Simulation summary

Cs₆K₄Pd₃Pt₂C₁₀ [Cm, monoclinic], temperature: 300 by Boltzmann equation in r2SCAN => mean ratio of phonon line width to phonon frequency at 300 K (DFT-BTE, r2SCAN) 4.37 %, fractional contribution of intermode tunnelling to κph at T = 300 K from the phonon Boltzmann equation in r2SCAN 28.19 %
Sc₄Hf₂Tc₃Al₃ [P3̄m1, trigonal] by r2SCAN meta-GGA => shear modulus G 55 GPa, tensile modulus 142 GPa
CaPtSi [P2₁3, cubic], (210) surface by r2SCAN meta-GGA => surface energy per unit area 1.23 J/m²
Hf₂Nb₃Cu₂ [Cmmm, orthorhombic] by r2SCAN meta-GGA => V/N 17.3 A^3/atom
La₅InS₄ [I4/m, tetragonal] by DFT (PBEsol) => net magnetic moment μ 0.00 μB per atom
Ti₂Nb₂CN₃ [R3̄m, rhombohedral], spin-orbit: if heavy by isotropic Eliashberg theory in r2SCAN => superconducting Tc within the isotropic approximation to Eliashberg theory 16.3 K
Ti₅B₄C₃ [R3̄m, rhombohedral] by r2SCAN meta-GGA => net magnetic moment μ 0.00 μB per atom
MgHfF₆ [Fm3̄m, cubic] by r2SCAN meta-GGA => V/N 15.7 A^3/atom
Ba₄Pd [I4/mmm, tetragonal] by r2SCAN+rVV10 => ΔHf -0.25 eV/atom
Ge₃TeSe₂ [P3m1, trigonal] by Meep, on r2SCAN+rVV10 with the gap of HSE06 => 365 nm extinction ratio as a wire-grid polarizer 36.0 dB, WGP transmission T (λ = 365 nm) 69 %
cubic Laves phase LuCo₂ [Fd3̄m, cubic], no spin by r2SCAN meta-GGA => mass density 11.66 g/cm^3, E_coh 4.63 eV/atom, DOS at the Fermi level 0.975 per eV per atom
Tl₅SrTiNbSe₈ [P2₁2₁2, orthorhombic], (001) surface by r2SCAN+rVV10 => surface energy per unit area 0.28 J/m²